* WBi₂O₆ (space group Cmce): PBE (remark: doubtful) mh* (harmonic average over directions) 1.704 m_0
* Sn₅Ge₃O₈ (space group P4mm), P4mm configuration, 50% heteroatomic pairs: rVV10 mh* (harmonic average over directions) 2.689 m_0, relative energy vs. Cm ordering 0.492 meV per atom